Calculations on the P1 Si1 Ta1(100) surface (#129) (5.1 Å thick) with r2SCAN+SOC yield a surface energy of 2.28 J/m².

Calculations on the Au2 Mg1 Y1(110) surface (#123) (7.2 Å thick) with MS0 yield a surface energy of 0.93 J/m².

Calculations on the Bi1 In2 Sb1(110) surface (#122) (9.4 Å thick) with GGA-PBEsol yield a surface energy of 0.38 J/m².

Calculations on the Cl5 Fr2 O1 W1(100) surface (#107) (3.6 Å thick) with HISS (remark: doubtful: it includes the strain energy of another functional's geometry) yield a surface energy of 0.11 J/m².

With GGA-PBEsol, we obtain for the (010) surface of Ca2RhGeSn (C2/m) (8.8 Å film) a surface energy of 1.07 J/m².

Calculations on the (10-10) surface of Sc2S3 (R-3c) (5.5 Å film) with GGA-PBEsol yield a surface energy of 0.92 J/m².

Calculations on the (100) surface of Li2RuSnO6 (Pnn2) (4.9 Å film) with r²SCAN yield a surface energy of 0.74 J/m².

With GGA-PBEsol, we obtain for the (110) surface plane of LiCl (lithium chloride) (#216) (7.7 Å thick) a surface energy of 0.24 J/m².

Calculations on the C2 Ga1 Ta4 Zn1(11-20) surface (#187) (7.7 Å thick) with HISS+SOC (remark: doubtful: it includes the strain energy of another functional's geometry) yield a surface energy of 2.93 J/m².

Calculations on the Hf1 N2 V2 W1(110) surface (#99) (6.5 Å thick) with MS1 (remark: doubtful: it includes the strain energy of another functional's geometry) yield a surface energy of 2.02 J/m².

Calculations on the (001) surface of FeF2 (Pbcn) (9.8 Å film) with GGA-PBEsol (remark: not the ground state; doubtful: the cells may differ in a second way, such as a distortion that only some of them made, so their differences needn't come from the stated change) yield a surface energy of 0.31 J/m².

With PET-OMAD-S (machine-learned potential), we obtain for the (11-20) surface of Ge9C (R3m) (5.8 Å film) a surface energy of 0.74 J/m².

Calculations on the Cu1 Ru2 Ti3(101) surface (#123) (8.7 Å thick) with GGA-PBEsol yield a surface energy of 2.79 J/m².

With r2SCAN+SOC, we obtain for the Au1 Zr3(110) surface (#123) (9.0 Å thick) a surface energy of 1.68 J/m².

With PET-OMat-S (machine-learned potential), we obtain for the (010) surface of Ga2AlAsTe3 (Cm) (4.1 Å film) a surface energy of 0.26 J/m².

With GGA-PBEsol, we obtain for the (001) surface of HfTiSi (P4/nmm) (14.5 Å film) a surface energy of 2.15 J/m².